DFT results

Within rev-vdW-DF2, CCH2CH2CCCH2CHC adsorbed on the Ir (211) facet is found to have a shortest bond from adsorbate C to surface Ir of 1.90 Å and a longest C-C bond length within the adsorbate of 1.56 Å.